* the reaction CH* → C* + H* on Si/Ti-terminated C54-TiSi2(131) (axes a < b < c): harmonic transition-state theory on rev-vdW-DF2 (remark: this method missed its lab check on barriers) log10 of the rate constant of the forward reaction in s⁻¹ at 200 °C -1.9, log10 of the rate constant of the forward reaction in s⁻¹ at 300 °C 0.7, log10 of the rate constant of the forward reaction in s⁻¹ at 400 °C 2.6
* CH3C(O)CHC(CH2)O* → CH2C(O)CHC(CH2)O* + H* on Rh(111): harmonic transition-state theory on RPBE//rev-vdW-DF2 log10 of the rate constant of the forward reaction in s⁻¹ at 200 °C 7.9, log10 of the rate constant of the forward reaction in s⁻¹ at 300 °C 8.7, log10 of the rate constant of the forward reaction in s⁻¹ at 400 °C 9.2, log10(k_rev/s⁻¹) at 300 °C, per site at unit coverages 7.9
* Rh(C2H5)(PF3)2* fragmentation step giving Rh(PF3)2* + C2H5* on a RhAl(110) slab with an Al/Rh mixed termination: harmonic transition-state theory on RPBE//rev-vdW-DF2 log10 of the rate constant of the forward reaction in s⁻¹ at 200 °C 8.7, log10 of the rate constant of the forward reaction in s⁻¹ at 300 °C 9.4, log10 of the rate constant of the forward reaction in s⁻¹ at 400 °C 9.9, log10(k_rev/s⁻¹) at 300 °C, per site at unit coverages 3.7
* the reaction Ru(PF2)2(PF3)* → Ru(PF2)2* + PF3* on Ru(0001): harmonic transition-state theory on optB88-vdW//rev-vdW-DF2 (remark: the same calculation in rev-vdW-DF2 missed its lab check on barriers; a ligand is bound by another atom than usual) log10 of the rate constant of the forward reaction in s⁻¹ at 200 °C 8.3, log10 of the rate constant of the forward reaction in s⁻¹ at 300 °C 9.2, log10 of the rate constant of the forward reaction in s⁻¹ at 400 °C 9.7
* C6H6* → c-[CCHCHCHCHCH]* + H* step on the Mo(111) slab: harmonic transition-state theory on r2SCAN+rVV10//rev-vdW-DF2 (remark: the same calculation in rev-vdW-DF2 missed its lab check on barriers) log10 of the rate constant of the forward reaction in s⁻¹ at 200 °C 2.3, log10 of the rate constant of the forward reaction in s⁻¹ at 300 °C 4.3, log10 of the rate constant of the forward reaction in s⁻¹ at 400 °C 5.7, log10(k_rev/s⁻¹) at 300 °C, per site at unit coverages 2.8, log10 of the reactive sticking probability at 300 °C 0.0
* Al(CH3)3Cl* → Al(CH3)3* + Cl* on the Al-terminated Al3Ti(110) surface: harmonic transition-state theory on RPBE//rev-vdW-DF2 (remark: only an estimate, as no saddle converged) log10 of the rate constant of the forward reaction in s⁻¹ at 200 °C 12.3, log10 of the rate constant of the forward reaction in s⁻¹ at 300 °C 12.6, log10 of the rate constant of the forward reaction in s⁻¹ at 400 °C 12.8, log10(k_rev/s⁻¹) at 300 °C, per site at unit coverages 12.9
* SiHCH3* → CH3* + SiH* on Ni(111): harmonic transition-state theory on RPBE//rev-vdW-DF2 log10 of the rate constant of the forward reaction in s⁻¹ at 200 °C -0.4, log10 of the rate constant of the forward reaction in s⁻¹ at 300 °C 1.8, log10 of the rate constant of the forward reaction in s⁻¹ at 400 °C 3.4, log10(k_rev/s⁻¹) at 300 °C, per site at unit coverages 8.7
* CH3CC* -> CH2CC* + H* on RhSi(011) with the MnP structure, Si-terminated, in the b < a < c setting: harmonic transition-state theory on optB88-vdW//rev-vdW-DF2 (remark: the same calculation in rev-vdW-DF2 missed its lab check on barriers) log10 of the rate constant of the forward reaction in s⁻¹ at 200 °C -4.2, log10 of the rate constant of the forward reaction in s⁻¹ at 300 °C -1.2, log10 of the rate constant of the forward reaction in s⁻¹ at 400 °C 0.9, log10(k_rev/s⁻¹) at 300 °C, per site at unit coverages 5.2
* reaction Ir(cod)* → Ir* + cod* on Si-terminated IrSi(011) (axes b < a < c), cod: 1,5-cyclooctadiene: harmonic transition-state theory on rev-vdW-DF2 (remark: this method missed its lab check on barriers; only an estimate, as no saddle converged) log10 of the rate constant of the forward reaction in s⁻¹ at 200 °C -13.3, log10 of the rate constant of the forward reaction in s⁻¹ at 300 °C -8.4, log10 of the rate constant of the forward reaction in s⁻¹ at 400 °C -5.0, log10(k_rev/s⁻¹) at 300 °C, per site at unit coverages 4.9
* Ta((CH3)3CN)(NH3)* dissociation to Ta(NH3)* + (CH3)3CN* on ε-TaN(10-11) (N-terminated): harmonic transition-state theory on optB88-vdW//rev-vdW-DF2 (remark: the same calculation in rev-vdW-DF2 missed its lab check on barriers; the saddle has no imaginary mode on a rigid slab) log10 of the rate constant of the forward reaction in s⁻¹ at 200 °C 3.0, log10 of the rate constant of the forward reaction in s⁻¹ at 300 °C 4.7, log10 of the rate constant of the forward reaction in s⁻¹ at 400 °C 5.9, log10(k_rev/s⁻¹) at 300 °C, per site at unit coverages 3.9
* surface step CH3CH(ads) → CH3(ads) + CH(ads) on CsCl-structured RuSi(110) with mixed Ru/Si termination: harmonic transition-state theory on r2SCAN+rVV10//rev-vdW-DF2 (remark: the same calculation in rev-vdW-DF2 missed its lab check on barriers) log10 of the rate constant of the forward reaction in s⁻¹ at 200 °C 0.6, log10 of the rate constant of the forward reaction in s⁻¹ at 300 °C 2.8, log10 of the rate constant of the forward reaction in s⁻¹ at 400 °C 4.3, log10(k_rev/s⁻¹) at 300 °C, per site at unit coverages 4.9
* AlHCl* dissociation to AlCl* + H* on the (110) face of the γ phase of TiAl, Al-terminated: harmonic transition-state theory on RPBE//rev-vdW-DF2 (remark: no saddle was found on the path) log10 of the rate constant of the forward reaction in s⁻¹ at 200 °C 12.1, log10 of the rate constant of the forward reaction in s⁻¹ at 300 °C 12.4, log10 of the rate constant of the forward reaction in s⁻¹ at 400 °C 12.6, log10(k_rev/s⁻¹) at 300 °C, per site at unit coverages 8.4
* dissociation of adsorbed SiClI3 into SiI3* and Cl* on Si-terminated t-WSi2(112) (tetragonal): harmonic transition-state theory on rev-vdW-DF2 (remark: this method missed its lab check on barriers; an adsorbate has partly split) log10 of the rate constant of the forward reaction in s⁻¹ at 200 °C 8.5, log10 of the rate constant of the forward reaction in s⁻¹ at 300 °C 9.2, log10 of the rate constant of the forward reaction in s⁻¹ at 400 °C 9.7
* Al(C2H5)Cl2* fragmentation step giving AlCl2* + C2H5* on a CoAl(110) slab with an Al/Co mixed termination: harmonic transition-state theory on RPBE//rev-vdW-DF2 log10 of the rate constant of the forward reaction in s⁻¹ at 200 °C 4.3, log10 of the rate constant of the forward reaction in s⁻¹ at 300 °C 5.6, log10 of the rate constant of the forward reaction in s⁻¹ at 400 °C 6.5, log10(k_rev/s⁻¹) at 300 °C, per site at unit coverages 4.6, log10 of the reactive sticking probability at 300 °C -5.6
* the reaction HI* → H* + I* on Ni/Si-terminated NiSi(010) (axes b < a < c): harmonic transition-state theory on RPBE//rev-vdW-DF2 (remark: no saddle was found on the path) log10 of the rate constant of the forward reaction in s⁻¹ at 200 °C 13.0, log10 of the rate constant of the forward reaction in s⁻¹ at 300 °C 13.1, log10 of the rate constant of the forward reaction in s⁻¹ at 400 °C 13.1, log10(k_rev/s⁻¹) at 300 °C, per site at unit coverages 0.9, log10 of the reactive sticking probability at 300 °C -2.7
* AlH2Br* → AlH2* + Br* on the Al-terminated Al3Ta(110) surface: harmonic transition-state theory on optB88-vdW//rev-vdW-DF2 (remark: the same calculation in rev-vdW-DF2 missed its lab check on barriers) log10 of the rate constant of the forward reaction in s⁻¹ at 200 °C 7.2, log10 of the rate constant of the forward reaction in s⁻¹ at 300 °C 8.2, log10 of the rate constant of the forward reaction in s⁻¹ at 400 °C 8.9, log10(k_rev/s⁻¹) at 300 °C, per site at unit coverages 11.5, log10 of the reactive sticking probability at 300 °C 0.0
* the reaction Cu(hfac)2* → Cu(CF3C(O)CC(CF3)O)(hfac)* + H* on Al-terminated θ-CuAl2(001) precovered with 15.9 Al per nm², 1.83 nm² cell, hfac: hexafluoroacetylacetonate: harmonic transition-state theory on rev-vdW-DF2 (remark: this method missed its lab check on clean surfaces' barriers; it may split as it lands; only an estimate, as no saddle converged; may be too fast, as any rise to the separated fragments isn't counted) log10 of the rate constant of the forward reaction in s⁻¹ at 200 °C -10.0, log10 of the rate constant of the forward reaction in s⁻¹ at 300 °C -5.9, log10 of the rate constant of the forward reaction in s⁻¹ at 400 °C -3.0
* CH3NH2(ads) → CH3NH(ads) + H(ads) on HfN(100) with mixed Hf/N termination: harmonic transition-state theory on RPBE//rev-vdW-DF2 (remark: the program warned about an electronic state; the barrier may be too low, as DFT didn't follow the whole path) log10 of the rate constant of the forward reaction in s⁻¹ at 200 °C 2.9, log10 of the rate constant of the forward reaction in s⁻¹ at 300 °C 4.6, log10 of the rate constant of the forward reaction in s⁻¹ at 400 °C 5.9, log10(k_rev/s⁻¹) at 300 °C, per site at unit coverages 0.2, log10 of the reactive sticking probability at 300 °C -7.5
* reaction Mo(Cp)* → Mo(cyclo[CCHCHCHCH])* + H* on Si-terminated Mo3Si(110): harmonic transition-state theory on rev-vdW-DF2 (remark: this method missed its lab check on barriers) log10 of the rate constant of the forward reaction in s⁻¹ at 200 °C -3.8, log10 of the rate constant of the forward reaction in s⁻¹ at 300 °C -1.0, log10 of the rate constant of the forward reaction in s⁻¹ at 400 °C 0.9, log10(k_rev/s⁻¹) at 300 °C, per site at unit coverages 4.2
* CH3NCH2O* → CH3NCHO* + H* on Cu(111): harmonic transition-state theory on optB88-vdW//rev-vdW-DF2 (remark: the same calculation in rev-vdW-DF2 missed its lab check on barriers) log10 of the rate constant of the forward reaction in s⁻¹ at 200 °C 7.2, log10 of the rate constant of the forward reaction in s⁻¹ at 300 °C 8.4, log10 of the rate constant of the forward reaction in s⁻¹ at 400 °C 9.2, log10(k_rev/s⁻¹) at 300 °C, per site at unit coverages 0.0
* the reaction Mo((CH3)3CN)2(N(CH3)2)(NH2)* → Mo((CH3)3CN)2(HN(CH3)2)(NH)* on Mo/N-terminated β-Mo2N(001): harmonic transition-state theory on optB88-vdW//rev-vdW-DF2 (remark: the same calculation in rev-vdW-DF2 missed its lab check on barriers) log10 of the rate constant of the forward reaction in s⁻¹ at 200 °C -6.1, log10 of the rate constant of the forward reaction in s⁻¹ at 300 °C -2.5, log10 of the rate constant of the forward reaction in s⁻¹ at 400 °C 0.0, 300 °C reverse rate constant, log10(k/s⁻¹) 9.8
* splitting of surface-bound NO into adsorbed nitrogen and oxygen atoms on Si-terminated tetragonal MoSi2(112): harmonic transition-state theory on r2SCAN+rVV10//rev-vdW-DF2 (remark: the same calculation in rev-vdW-DF2 missed its lab check on barriers; the surface itself rearranges) log10 of the rate constant of the forward reaction in s⁻¹ at 200 °C 11.3, log10 of the rate constant of the forward reaction in s⁻¹ at 300 °C 11.7, log10 of the rate constant of the forward reaction in s⁻¹ at 400 °C 11.9, log10(k_rev/s⁻¹) at 300 °C, per site at unit coverages -13.2
* reaction NbCp(CO)4* → Nb(cyclo[CCHCHCHCH])(CO)4* + H* on Si-terminated NbSi2(10-12): harmonic transition-state theory on rev-vdW-DF2 (remark: this method missed its lab check on barriers; the surface itself rearranges; the barrier may be far too high, as the path may not begin at the reactant's lowest pose; only an estimate, as no saddle converged) log10 of the rate constant of the forward reaction in s⁻¹ at 200 °C 4.7, log10 of the rate constant of the forward reaction in s⁻¹ at 300 °C 5.9, log10 of the rate constant of the forward reaction in s⁻¹ at 400 °C 6.7, log10(k_rev/s⁻¹) at 300 °C, per site at unit coverages 3.9, log10 of the reactive sticking probability at 300 °C -0.3
* surface step Ir(CH2CHCH2)3* + O* → Ir(CH2CHCH2)2(CH2CHCH)* + OH* on the (111) face of iridium: harmonic transition-state theory on rev-vdW-DF2 (remark: this method missed its lab check on barriers) common logarithm of the rate constant of the forward reaction in s⁻¹ per site, at 200 °C and unit coverages 5.0, common logarithm of the rate constant of the forward reaction in s⁻¹ per site, at 300 °C and unit coverages 6.4, common logarithm of the rate constant of the forward reaction in s⁻¹ per site, at 400 °C and unit coverages 7.4, log10(k_rev/s⁻¹) at 300 °C, per site at unit coverages -13.9
* Co(CH2CHCH2)(CO)* fragmentation step giving Co(CO)* + CH2CHCH2* on a CoSi2(110) slab with an Co/Si mixed termination: harmonic transition-state theory on RPBE//rev-vdW-DF2 (remark: a much lower path may exist) log10 of the rate constant of the forward reaction in s⁻¹ at 200 °C -2.2, log10 of the rate constant of the forward reaction in s⁻¹ at 300 °C 0.4, log10 of the rate constant of the forward reaction in s⁻¹ at 400 °C 2.1, log10(k_rev/s⁻¹) at 300 °C, per site at unit coverages -11.2
* Ti(NH2)F4* fragmentation step giving TiF4* + NH2* on a TiN(100) slab with an N/Ti mixed termination: harmonic transition-state theory on rev-vdW-DF2 (remark: this method missed its lab check on barriers) log10 of the rate constant of the forward reaction in s⁻¹ at 200 °C -0.2, log10 of the rate constant of the forward reaction in s⁻¹ at 300 °C 2.1, log10 of the rate constant of the forward reaction in s⁻¹ at 400 °C 3.7, log10(k_rev/s⁻¹) at 300 °C, per site at unit coverages 5.8
* the reaction NH* + O* → OH* + N* on Al/Sc-terminated Al3Sc(111): harmonic transition-state theory on rev-vdW-DF2 (remark: this method missed its lab check on barriers) common logarithm of the rate constant of the forward reaction in s⁻¹ per site, at 200 °C and unit coverages -3.6, common logarithm of the rate constant of the forward reaction in s⁻¹ per site, at 300 °C and unit coverages -0.7, common logarithm of the rate constant of the forward reaction in s⁻¹ per site, at 400 °C and unit coverages 1.3, log10(k_rev/s⁻¹) at 300 °C, per site at unit coverages 12.3
* CH3OH(ads) → CH3O(ads) + H(ads) on CoSi(100) with mixed Co/Si termination: harmonic transition-state theory on r2SCAN+rVV10//rev-vdW-DF2 (remark: the same calculation in rev-vdW-DF2 missed its lab check on barriers; the slab's lower magnetic state isn't used) log10 of the rate constant of the forward reaction in s⁻¹ at 200 °C 5.4, log10 of the rate constant of the forward reaction in s⁻¹ at 300 °C 6.6, log10 of the rate constant of the forward reaction in s⁻¹ at 400 °C 7.5, log10 of the reactive sticking probability at 300 °C -1.4
* CH2CCHCC* dissociation into CHCCHCC* + H* on ScSi(010) (Sc/Si termination, c < a < b setting): harmonic transition-state theory on RPBE//rev-vdW-DF2 log10 of the rate constant of the forward reaction in s⁻¹ at 200 °C 4.0, log10 of the rate constant of the forward reaction in s⁻¹ at 300 °C 5.6, log10 of the rate constant of the forward reaction in s⁻¹ at 400 °C 6.8, log10(k_rev/s⁻¹) at 300 °C, per site at unit coverages 5.7
* the reaction Pt(CH2)(CH3)* → Pt(CH3)* + CH2* on Si-terminated PtSi(011) (axes b < a < c): harmonic transition-state theory on r2SCAN+rVV10//rev-vdW-DF2 (remark: the same calculation in rev-vdW-DF2 missed its lab check on barriers) log10 of the rate constant of the forward reaction in s⁻¹ at 200 °C 8.3, log10 of the rate constant of the forward reaction in s⁻¹ at 300 °C 9.1, log10 of the rate constant of the forward reaction in s⁻¹ at 400 °C 9.7, log10(k_rev/s⁻¹) at 300 °C, per site at unit coverages 9.2
* NiF* → Ni* + F* on Si-terminated NiSi2(111): harmonic transition-state theory on optB88-vdW//rev-vdW-DF2 (remark: the same calculation in rev-vdW-DF2 missed its lab check on barriers; the saddle is mainly another motion than the bond's breaking) log10 of the rate constant of the forward reaction in s⁻¹ at 200 °C 11.9, log10 of the rate constant of the forward reaction in s⁻¹ at 300 °C 11.9, log10 of the rate constant of the forward reaction in s⁻¹ at 400 °C 12.0, log10(k_rev/s⁻¹) at 300 °C, per site at unit coverages -0.9
* reaction Pt(MeCp)(CH3)2* → Pt(MeCp)(CH3)* + CH3* on Pt(111): harmonic transition-state theory on r2SCAN+rVV10//rev-vdW-DF2 (remark: the same calculation in rev-vdW-DF2 missed its lab check on barriers) log10 of the rate constant of the forward reaction in s⁻¹ at 200 °C 6.1, log10 of the rate constant of the forward reaction in s⁻¹ at 300 °C 7.3, log10 of the rate constant of the forward reaction in s⁻¹ at 400 °C 8.2, log10(k_rev/s⁻¹) at 300 °C, per site at unit coverages 3.0